{"compound": "the aqueous oxidation of the Si-H bond of SiH2(CH3)-H (a cluster model of hydrogen-rich SiC or SiCO) by peracetic acid", "system": "3 further explicit waters, etchant at 1 mol/L, multistep oxidation", "method": "ωB97M-V/SMD//B3LYP-D4", "remark": "this method missed its lab check", "Gibbs free energy of activation ΔG‡ at 25 °C for the greatest climb from the reactants or any previously reached minimum [kJ mol⁻¹]": 141.8, "log10 of the reaction rate per bond in 1/s from the Eyring equation at 25 °C with 1 M etchant": -12.0, "log10 of the dilute-limit bimolecular TST rate constant per bond in M⁻¹ s⁻¹ at 25 °C": -12.0}
{"compound": "aqueous etching of the Si-Si bond of an edge Si(OH)F-Si on a ten-atom silicon cage capped with H (a cluster model of a (100) silicon face) by neutral HF with H3O⁺", "system": "explicit solvation by 3 extra waters, 1 molar etchant in preassociated form, associative channel", "method": "LC-ωPBE-D3(BJ)/SMD//B3LYP-D4", "remark": "this method missed its lab check", "Gibbs free energy of activation ΔG‡ at 25 °C for the greatest climb from the reactants or any previously reached minimum [kJ mol⁻¹]": 107.7, "log10 of the reaction rate per bond in 1/s from the Eyring equation at 25 °C with the preassociated etchant complex at 1 M": -6.1}
{"compound": "reaction of HCl with In(OH)F(H2O)–OIn(OH)2(H2O) (model compound for In2O3) that cleaves the In–O linkage in aqueous solution", "system": "with 3 extra waters treated explicitly, 1 mol L⁻¹ preassembled etchant, metal first coordinates the incoming group", "method": "LC-ωPBE-D3(BJ)/SMD//B3LYP-D4", "remark": "this method missed its lab check; the metal has fewer neighbors than in many solids, so may react far more easily than its film; the metal may hold too few waters; ωB97M-V's barriers on metals are below measured ones; forms with a further bridge, which can be much lower, were left out", "Gibbs free energy of activation ΔG‡ at 25 °C for the greatest climb from the reactants or any previously reached minimum [kJ mol⁻¹]": 36.6, "log10 of the reaction rate per bond in 1/s from the Eyring equation at 25 °C with the preassociated etchant complex at 1 M": 6.4}
{"compound": "Si-O bond-breaking step in wet etching of low-k OSG (modeled by the Si(CH3)2(OH)-OSi(OH)3 cluster) by H3PO4 plus H3O⁺ in water", "system": "3 additional explicit water molecules, 1 M preassociated etchant, direct pathway without an adduct, not the lowest pathway found", "method": "ωB97M-V/SMD//B3LYP-D4", "remark": "this method missed its lab check", "Gibbs free energy of activation ΔG‡ at 25 °C for the greatest climb from the reactants or any previously reached minimum [kJ mol⁻¹]": 101.2}
{"compound": "aqueous cleavage of the Zn-O bond of Zn(OH)(H2O)2-OZn(OH)(H2O)2 (a cluster model of an oxide of In, Ga, Zn or Sn, such as IGZO or ITO) by HF2⁻ with NH4⁺", "system": "3 additional explicit water molecules, 1 M pre-associated etchant, alternative to the lowest pathway found, incoming group binds to the metal first", "method": "ωB97M-V/SMD//B3LYP-D4", "remark": "this method missed its lab check; the metal has fewer neighbors than in many solids, so may react far more easily than its film; the metal may hold too few waters; ωB97M-V's barriers on metals are below measured ones; forms with a further bridge, which can be much lower, were left out", "Gibbs free energy of activation ΔG‡ at 25 °C for the greatest climb from the reactants or any previously reached minimum [kJ mol⁻¹]": 70.4}
{"compound": "the aqueous cleavage of the Si-C bond of Si(OH)3-CH3 (a cluster model of a low-k organosilicate) by F⁻", "system": "2 further explicit waters, etchant at 1 mol/L, associative path", "method": "PBE0-D3(BJ)/SMD//B3LYP-D4", "remark": "this method missed its lab check", "Gibbs free energy of activation ΔG‡ at 25 °C for the greatest climb from the reactants or any previously reached minimum [kJ mol⁻¹]": 145.9, "log10 of the reaction rate per bond in 1/s from the Eyring equation at 25 °C with 1 M etchant": -12.8}
{"compound": "wet chemical oxidation of the In-P bond in InP (cluster model In(OH)2(H2O)-PH2) by aqueous H2O2", "system": "1 further explicit water, etchant at 1 mol/L, an alternative to the lowest path found, multistep oxidation", "method": "DLPNO-CCSD(T)/CBS//B3LYP-D4 plus ωB97M-V/SMD solvation", "remark": "this method missed its lab check; the metal has fewer neighbors than in many solids, so may react far more easily than its film; the metal may hold too few waters; ωB97M-V's barriers on metals are below measured ones", "Gibbs free energy of activation ΔG‡ at 25 °C for the greatest climb from the reactants or any previously reached minimum [kJ mol⁻¹]": 112.0}
{"compound": "Si–Ge bond cleavage in Si(GeH3)2(OH)-GeH3 (a cluster model of SiGe) by aqueous F⁻ in the presence of NH4⁺", "system": "explicit solvation by 3 extra waters, 1 molar etchant in preassociated form, associative channel", "method": "ωB97M-V/SMD//B3LYP-D4", "remark": "this method missed its lab check; ωB97M-V's barriers for Ge and SiGe are far above those from measured etch rates", "Gibbs free energy of activation ΔG‡ at 25 °C for the greatest climb from the reactants or any previously reached minimum [kJ mol⁻¹]": 45.1, "log10 of the reaction rate per bond in 1/s from the Eyring equation at 25 °C with the preassociated etchant complex at 1 M": 4.9}
{"compound": "aqueous-phase reaction of OH⁻ with SiH(SiH3)2-SiH3 (Si cluster model) that breaks the Si-Si bond", "system": "associative attack at 1 molar etchant, with 4 more water molecules included explicitly", "method": "r²SCAN-D4/SMD//B3LYP-D4", "remark": "this method missed its lab check", "Gibbs free energy of activation ΔG‡ at 25 °C for the greatest climb from the reactants or any previously reached minimum [kJ mol⁻¹]": 65.4, "log10 of the reaction rate per bond in 1/s from the Eyring equation at 25 °C with 1 M etchant": 1.3}
{"compound": "aqueous cleavage of the Ge-H bond of Ge(GeH3)3-H (a cluster model of germanium) by acid hydrolysis with H3O⁺", "system": "adduct-free direct pathway, 1 M etchant, 3 added explicit waters", "method": "PBE0-D3(BJ)/SMD//B3LYP-D4", "remark": "this method missed its lab check; ωB97M-V's barriers for Ge and SiGe are far above those from measured etch rates", "Gibbs free energy of activation ΔG‡ at 25 °C for the greatest climb from the reactants or any previously reached minimum [kJ mol⁻¹]": 142.3, "log10 of the reaction rate per bond in 1/s from the Eyring equation at 25 °C with 1 M etchant": -12.1}
{"compound": "cleavage of the Ga–N bond by aqueous F⁻ in the GaCl2(H2O)-NHGa(OH)2(H2O) cluster model of GaN", "system": "3 additional explicit water molecules, 1 M etchant, pathway in which the metal first binds the incoming group", "method": "LC-ωPBE-D3(BJ)/SMD//B3LYP-D4", "remark": "this method missed its lab check; the metal has fewer neighbors than in many solids, so may react far more easily than its film; the metal may hold too few waters; ωB97M-V's barriers on metals are below measured ones; forms with a further bridge, which can be much lower, were left out", "Gibbs free energy of activation ΔG‡ at 25 °C for the greatest climb from the reactants or any previously reached minimum [kJ mol⁻¹]": 60.9, "log10 of the reaction rate per bond in 1/s from the Eyring equation at 25 °C with 1 M etchant": 2.1}
{"compound": "the aqueous cleavage of the Ge-Ge bond of Ge(GeH3)2(OH)-GeH3 (a cluster model of germanium) by OH⁻ with N(CH3)4⁺", "system": "3 further explicit waters, etchant at 1 mol/L, its parts already together, direct path with no adduct", "method": "ωB97M-V/C-PCM//B3LYP-D4", "remark": "this method missed its lab check; ωB97M-V's barriers for Ge and SiGe are far above those from measured etch rates", "Gibbs free energy of activation ΔG‡ at 25 °C for the greatest climb from the reactants or any previously reached minimum [kJ mol⁻¹]": 76.4, "log10 of the reaction rate per bond in 1/s from the Eyring equation at 25 °C with the preassociated etchant complex at 1 M": -0.6}
{"compound": "reaction in water of the H2F3⁻ anion with the silicon nitride model compound Si(NHSiH3)2(NH2)-NH2 to break the Si–N bond", "system": "microsolvated by 3 extra waters, 1 mol/L etchant, associative route, not the most favorable path found", "method": "r²SCAN-D4/SMD//B3LYP-D4", "remark": "this method missed its lab check; ωB97M-V's Si-N barriers are far below those from measured etch rates", "Gibbs free energy of activation ΔG‡ at 25 °C for the greatest climb from the reactants or any previously reached minimum [kJ mol⁻¹]": 36.6}
{"compound": "the aqueous cleavage of the Si-H bond of Si-H at a corner of a ten-atom cage cut from silicon and capped with H, as on a (111) face (a cluster model of silicon) by F⁻ with NH4⁺", "system": "3 further explicit waters, etchant at 1 mol/L, its parts already together, associative path", "method": "ωB97M-V/SMD//B3LYP-D4", "remark": "this method missed its lab check", "Gibbs free energy of activation ΔG‡ at 25 °C for the greatest climb from the reactants or any previously reached minimum [kJ mol⁻¹]": 134.2, "log10 of the reaction rate per bond in 1/s from the Eyring equation at 25 °C with the preassociated etchant complex at 1 M": -10.7}
{"compound": "H3O⁺-assisted hydrolysis of Si(OH)3–OSiH3 (a cluster mimicking SiO2) at the Si–O bond in water", "system": "microsolvated by 4 extra waters, 1 mol/L etchant, associative route, not the most favorable path found", "method": "LC-ωPBE-D3(BJ)/SMD//B3LYP-D4", "remark": "this method missed its lab check; probably too high, as the hydronium must stay beside the bond", "Gibbs free energy of activation ΔG‡ at 25 °C for the greatest climb from the reactants or any previously reached minimum [kJ mol⁻¹]": 93.5}
{"compound": "F⁻-induced Si-H bond rupture in the Si(GeH3)3-H cluster of SiGe, with NH4⁺, in water", "system": "explicit solvation by 3 extra waters, 1 molar etchant in preassociated form, associative channel", "method": "ωB97M-V/SMD//B3LYP-D4", "remark": "this method missed its lab check", "Gibbs free energy of activation ΔG‡ at 25 °C for the greatest climb from the reactants or any previously reached minimum [kJ mol⁻¹]": 105.3, "log10 of the reaction rate per bond in 1/s from the Eyring equation at 25 °C with the preassociated etchant complex at 1 M": -5.7}
{"compound": "breaking of the Si-O bond in a cluster model of SiO2, Si(OH)2F-OSiH3, on reaction with HF2⁻ in the aqueous phase", "system": "etchant at 1 mol/L, no additional explicit waters, associative path", "method": "ωB97M-V/SMD//B3LYP-D4", "remark": "this method missed its lab check; with so few waters the barrier may be far off", "Gibbs free energy of activation ΔG‡ at 25 °C for the greatest climb from the reactants or any previously reached minimum [kJ mol⁻¹]": 34.0, "log10 of the reaction rate per bond in 1/s from the Eyring equation at 25 °C with 1 M etchant": 6.8, "log10 of the dilute-limit bimolecular TST rate constant per bond in M⁻¹ s⁻¹ at 25 °C": 8.7}
{"compound": "H3O⁺-assisted hydrolysis of Ge(OH)3–OGe(OH)3 (a cluster mimicking GeO2) at the Ge–O bond in water", "system": "microsolvated by 4 extra waters, 1 mol/L etchant, associative route, not the most favorable path found", "method": "ωB97M-V/C-PCM//B3LYP-D4", "remark": "this method missed its lab check; probably too high, as the hydronium must stay beside the bond", "Gibbs free energy of activation ΔG‡ at 25 °C for the greatest climb from the reactants or any previously reached minimum [kJ mol⁻¹]": 55.2}
{"compound": "the aqueous cleavage of the Si-O bond of Si(CH3)2-O in the ring Si(CH3)2O(SiH2O)3 (a cluster model of a low-k organosilicate) by acid hydrolysis with H3O⁺", "system": "3 further explicit waters, etchant at 1 mol/L, an alternative to the lowest path found, direct path with no adduct", "method": "ωB97M-V/C-PCM//B3LYP-D4", "remark": "this method missed its lab check; probably too high, as the hydronium must stay beside the bond", "Gibbs free energy of activation ΔG‡ at 25 °C for the greatest climb from the reactants or any previously reached minimum [kJ mol⁻¹]": 100.4}
{"compound": "aqueous cleavage of the Si-Br bond of Si(SiH3)3-Br (a cluster model of silicon after a halogen's etch) by water (helped by F⁻)", "system": "associative attack at 1 molar etchant, with 3 more water molecules included explicitly", "method": "PBE0-D3(BJ)/SMD//B3LYP-D4", "remark": "this method missed its lab check; rough, as its top isn't a saddle", "Gibbs free energy of activation ΔG‡ at 25 °C for the greatest climb from the reactants or any previously reached minimum [kJ mol⁻¹]": 29.2, "log10 of the reaction rate per bond in 1/s from the Eyring equation at 25 °C with 1 M etchant": 7.7}
{"compound": "aqueous cleavage of the Si-O bond of Si(OH)2-O in the ring Si(OH)2O(SiH2O)2 (a cluster model of strained SiO2) by HF2⁻ with NH4⁺", "system": "explicit solvation by 3 extra waters, 1 molar etchant in preassociated form, associative channel", "method": "ωB97M-V/C-PCM//B3LYP-D4", "remark": "this method missed its lab check", "Gibbs free energy of activation ΔG‡ at 25 °C for the greatest climb from the reactants or any previously reached minimum [kJ mol⁻¹]": 59.8, "log10 of the reaction rate per bond in 1/s from the Eyring equation at 25 °C with the preassociated etchant complex at 1 M": 2.3}
{"compound": "aqueous-phase reaction of HF2⁻ with SiH2(SiH3)-SiH3 (Si cluster model) that breaks the Si-Si bond", "system": "1 additional explicit water molecule(s), etchant 1 mol/L, associative pathway", "method": "DLPNO-CCSD(T)/CBS//B3LYP-D4 plus ωB97M-V/SMD solvation", "remark": "this method missed its lab check; with so few waters the barrier may be far off", "Gibbs free energy of activation ΔG‡ at 25 °C for the greatest climb from the reactants or any previously reached minimum [kJ mol⁻¹]": 122.7, "log10 of the reaction rate per bond in 1/s from the Eyring equation at 25 °C with 1 M etchant": -8.7}
{"compound": "H3O⁺-promoted hydrolysis in water of the Ti-O bond in TiF3-OSi(OH)3, a cluster model of titanium silicate", "system": "3 more waters included explicitly, 1 mol dm⁻³ etchant, proceeds by hydrolysis", "method": "ωB97M-V/SMD//B3LYP-D4", "remark": "this method missed its lab check; the metal has fewer neighbors than in many solids, so may react far more easily than its film; the metal may hold too few waters; ωB97M-V's barriers on metals are below measured ones; forms with a further bridge, which can be much lower, were left out", "Gibbs free energy of activation ΔG‡ at 25 °C for the greatest climb from the reactants or any previously reached minimum [kJ mol⁻¹]": 54.9, "log10 of the reaction rate per bond in 1/s from the Eyring equation at 25 °C with 1 M etchant": 3.2}
{"compound": "NH2O⁻-induced rupture of the Ge–H bond of GeH3-H in aqueous media", "system": "adduct-free direct pathway, 1 M etchant, 3 added explicit waters", "method": "ωB97M-V/C-PCM//B3LYP-D4", "remark": "this method missed its lab check; a lower path may exist; ωB97M-V's barriers for Ge and SiGe are far above those from measured etch rates", "Gibbs free energy of activation ΔG‡ at 25 °C for the greatest climb from the reactants or any previously reached minimum [kJ mol⁻¹]": 119.8, "log10 of the reaction rate per bond in 1/s from the Eyring equation at 25 °C with 1 M etchant": -8.2}
{"compound": "reaction of HBr with Cd(OH)(H2O)2–SH (model compound for CdS) that cleaves the Cd–S linkage in aqueous solution", "system": "with 3 extra waters treated explicitly, 1 mol L⁻¹ preassembled etchant, metal first coordinates the incoming group", "method": "PBE0-D3(BJ)/SMD//B3LYP-D4", "remark": "this method missed its lab check; the metal has fewer neighbors than in many solids, so may react far more easily than its film; the metal may hold too few waters; ωB97M-V's barriers on metals are below measured ones", "Gibbs free energy of activation ΔG‡ at 25 °C for the greatest climb from the reactants or any previously reached minimum [kJ mol⁻¹]": 62.7, "log10 of the reaction rate per bond in 1/s from the Eyring equation at 25 °C with the preassociated etchant complex at 1 M": 1.8}
{"compound": "Si–N bond-breaking reaction of Si(NHSiH3)2F-NHSiH3 (a cluster representing silicon nitride) with HF and H3PO4 in water", "system": "explicit solvation by 3 extra waters, 1 molar etchant in preassociated form, associative channel, distinct from the lowest channel identified", "method": "r²SCAN-D4/SMD//B3LYP-D4", "remark": "this method missed its lab check; ωB97M-V's Si-N barriers are far below those from measured etch rates", "Gibbs free energy of activation ΔG‡ at 25 °C for the greatest climb from the reactants or any previously reached minimum [kJ mol⁻¹]": 34.8}
{"compound": "aqueous-phase reaction of OH⁻ with Si(SiH3)(OH)2-SiH3 (Si cluster model) that breaks the Si-Si bond", "system": "associative attack at 1 molar etchant, with 6 more water molecules included explicitly", "method": "PBE0-D3(BJ)/SMD//B3LYP-D4", "remark": "this method missed its lab check", "Gibbs free energy of activation ΔG‡ at 25 °C for the greatest climb from the reactants or any previously reached minimum [kJ mol⁻¹]": 59.7, "log10 of the reaction rate per bond in 1/s from the Eyring equation at 25 °C with 1 M etchant": 2.3}
{"compound": "NH3-promoted aqueous hydrolysis of the Si–H bond in a SiH2(SiH3)-H cluster representing silicon", "system": "associative attack at 1 molar etchant, with 3 more water molecules included explicitly", "method": "ωB97M-V/SMD//B3LYP-D4", "remark": "this method missed its lab check", "Gibbs free energy of activation ΔG‡ at 25 °C for the greatest climb from the reactants or any previously reached minimum [kJ mol⁻¹]": 92.4, "log10 of the reaction rate per bond in 1/s from the Eyring equation at 25 °C with 1 M etchant": -3.4, "log10 of the dilute-limit bimolecular TST rate constant per bond in M⁻¹ s⁻¹ at 25 °C": -3.4}
{"compound": "breaking of the Sn-O bond in a cluster model of SnO2, Sn(OH)3-OSn(OH)3, on reaction with HF2⁻ in the aqueous phase", "system": "3 additional explicit water molecules, 1 M etchant, pathway in which the metal first binds the incoming group", "method": "r²SCAN-D4/SMD//B3LYP-D4", "remark": "this method missed its lab check; the metal has fewer neighbors than in many solids, so may react far more easily than its film; the metal may hold too few waters; ωB97M-V's barriers on metals are below measured ones; forms with a further bridge, which can be much lower, were left out", "Gibbs free energy of activation ΔG‡ at 25 °C for the greatest climb from the reactants or any previously reached minimum [kJ mol⁻¹]": 56.5, "log10 of the reaction rate per bond in 1/s from the Eyring equation at 25 °C with 1 M etchant": 2.9}
{"compound": "the aqueous cleavage of the Si-O bond of Si(OH)3-OPO(OH)2 (a cluster model of phosphosilicate glass) by two HF", "system": "3 further explicit waters, etchant at 1 mol/L, its parts already together, associative path", "method": "LC-ωPBE-D3(BJ)/SMD//B3LYP-D4", "remark": "this method missed its lab check", "Gibbs free energy of activation ΔG‡ at 25 °C for the greatest climb from the reactants or any previously reached minimum [kJ mol⁻¹]": 30.7, "log10 of the reaction rate per bond in 1/s from the Eyring equation at 25 °C with the preassociated etchant complex at 1 M": 7.4}
{"compound": "Si–C bond breaking by HF2⁻ ions in aqueous solution for Si(OH)3–CH2F, a cluster model of an unexposed or plasma-treated low-k dielectric film", "system": "associative attack at 1 molar etchant, with 3 more water molecules included explicitly", "method": "ωB97M-V/SMD//B3LYP-D4", "remark": "this method missed its lab check; B3LYP-D4 and ωB97M-V disagree, so the saddle may be misplaced", "Gibbs free energy of activation ΔG‡ at 25 °C for the greatest climb from the reactants or any previously reached minimum [kJ mol⁻¹]": 127.9, "log10 of the reaction rate per bond in 1/s from the Eyring equation at 25 °C with 1 M etchant": -9.6, "log10 of the dilute-limit bimolecular TST rate constant per bond in M⁻¹ s⁻¹ at 25 °C": -9.6}
{"compound": "aqueous scission of the vanadium–oxygen bond in VO(OH)2-OVO(OH)2 (a molecular model for V2O5) by HF in the presence of H3O⁺", "system": "with 3 extra waters treated explicitly, 1 mol L⁻¹ preassembled etchant, metal first coordinates the incoming group", "method": "PBE0-D3(BJ)/SMD//B3LYP-D4", "remark": "this method missed its lab check; the metal has fewer neighbors than in many solids, so may react far more easily than its film; the metal may hold too few waters; ωB97M-V's barriers on metals are below measured ones; forms with a further bridge, which can be much lower, were left out", "Gibbs free energy of activation ΔG‡ at 25 °C for the greatest climb from the reactants or any previously reached minimum [kJ mol⁻¹]": 55.7, "log10 of the reaction rate per bond in 1/s from the Eyring equation at 25 °C with the preassociated etchant complex at 1 M": 3.0}